## AgCd2GaSe3S in Cm, #8
PBEsol results
compression modulus: 58 GPa

## Sc3Pt2Au in P4/mmm
PET-OMat-S (machine-learned potential) results
compression modulus: 120 GPa